Q: What does r2SCAN+rVV10 give for La5Te7 (C2/m)?
A: The avg. Bader charge (La) is 1.70 e and the avg. Bader charge (Te) is -1.21 e.

Task: estimate the r²SCAN result for Ti3MnRh2Ga3 (#189).
Answer: absorption cross section per particle volume (C_abs/V) for a small sphere immersed in water, 400 to 700 nm 8.4 μm²/μm³ and absorption cross section per particle volume (C_abs/V) for a small sphere immersed in water, 700 to 1350 nm 3.0 μm²/μm³

Q: What does r2SCAN+rVV10 give for CsPtNpS3 (#63)?
A: The volume is 25.6 Å3/atom.

Q: What does r²SCAN give for ScRuSn2 (#139)?
A: The width of the photon-energy range with hyperbolic dispersion is 0.00 eV and the mean interband ε″ (800–2500 nm) is 44.

Task: estimate the r²SCAN result for ErAl2Ge2 (#164).
Answer: plasma energy ħω_p 5.01 eV, Fermi velocity v_F (rms) 8.64 ×10⁵ m/s, ρ_0λ product 17.8 ×10⁻¹⁶ Ω m², lowest free-carrier plasma energy 1.84 eV, max. plasma freq. 6.00 eV and resistivity–mean free path product along the best axis 12.7 ×10⁻¹⁶ Ω m²

Q: What does r2SCAN+rVV10 give for RbCu2PuBr6 (#148)?
A: The electron density-of-states effective mass is 15 mₑ, the effective density of states at the conduction band edge at 300 K is 1.4e+21 cm⁻³, the energy separation to the next conduction band of the same spin is 0.02 eV, the density-of-states mass m_d* for holes is 16 mₑ, the effective density of states in the valence band at 300 K is 1.6e+21 cm⁻³ and the separation of the two highest valence bands in the VBM spin channel is 0.06 eV.

Task: estimate the r²SCAN result for TiCo2Sn2 (#59).
Answer: saturation magnetization 0.096 T and spin polarisation P(E_F) 23 %

Task: estimate the r²SCAN result for Sc5Ge2As (I4/mcm).
Answer: saturation magnetization 0.16 T and spin polarisation P(E_F) 67 %